Calculated properties

Formula, Space group, System, Theory, Result, measured
Mn3Co4Ge, Fmmm, -, r²SCAN, lattice constant a 5.681 Å; lattice constant b 5.683 Å; lattice constant c 11.40 Å; density 8.543 g/cm³; mean distance to the nearest neighbour 2.456 Å, -
GaAl3As2P2, Pm, "ε_[010] = -4.5%, uniaxial", r²SCAN, lattice constant a 5.670 Å; lattice constant b 3.764 Å; lattice constant c 7.890 Å; density 3.575 g/cm³; mean distance to the nearest neighbour 2.369 Å; shortest distance from Al to its first shell of neighbours 2.351 Å, -
Ti5N4, I4/m, -, GGA-PBEsol, lattice constant a 6.643 Å; lattice constant c 4.215 Å; density 5.273 g/cm³; mean distance to the nearest neighbour 2.018 Å, -
Hg2Zn5S4Se3, R3m, -, HSE, lattice constant a 3.999 Å; lattice constant c 69.60 Å; density 5.649 g/cm³; mean distance to the nearest neighbour 2.430 Å, -
NaTiSe4, P2_1/c, biaxially strained by +2% in the (010) plane, HSE, lattice constant a 13.31 Å; lattice constant b 7.276 Å; lattice constant c 13.36 Å; density 4.142 g/cm³; mean distance to the nearest neighbour 2.483 Å; shortest distance from Na to its first shell of neighbours 2.995 Å, -
AuIn2, Pnma, -, r²SCAN, lattice constant a 7.523 Å; lattice constant b 4.174 Å; lattice constant c 8.615 Å; density 10.47 g/cm³; mean distance to the nearest neighbour 2.823 Å; shortest distance from In to its first shell of neighbours 2.750 Å, AuIn2 (Fm-3m): density = 10.3 g/cm³
W6PtRh, P4/mmm, -, r²SCAN, lattice constant a 3.961 Å; lattice constant c 7.924 Å; density 18.71 g/cm³; mean distance to the nearest neighbour 2.794 Å; shortest distance from Pt to its first shell of neighbours 2.801 Å; longest distance from Pt to its first shell of neighbours 2.811 Å, -
Mg3ZnPb2S4Se2, P1, +0.75% biaxial strain in the (001) plane, HSE, lattice constant a 6.502 Å; lattice constant b 7.513 Å; lattice constant c 7.537 Å; density 4.354 g/cm³; mean distance to the nearest neighbour 2.501 Å; shortest distance from Mg to its first shell of neighbours 2.426 Å, -
InC4O2F2, P-1, -, rev-vdW-DF2, lattice constant a 3.465 Å; lattice constant b 6.963 Å; lattice constant c 10.23 Å; density 3.302 g/cm³; mean distance to the nearest neighbour 1.470 Å, -
HfPt2Ni, I4/mmm, -, GGA-PBEsol, lattice constant a 3.897 Å; lattice constant c 7.848 Å; density 17.48 g/cm³; mean distance to the nearest neighbour 2.756 Å, -
NiAs-type TiTe, -, -, r²SCAN, lattice constant a 3.706 Å; lattice constant c 7.177 Å; density 6.826 g/cm³; mean distance to the nearest neighbour 2.792 Å; shortest distance from Ti to its first shell of neighbours 2.792 Å; longest distance from Ti to its first shell of neighbours 2.792 Å, "a = 3.83, c = 6.39 Å (NiAs type (B8))"
ordered Sn0.5Si0.5O2, Cc, -, r²SCAN, lattice constant a 9.656 Å; lattice constant b 5.031 Å; lattice constant c 8.874 Å; density 3.580 g/cm³; mean distance to the nearest neighbour 1.670 Å; β of the conventional cell 114.9 °, -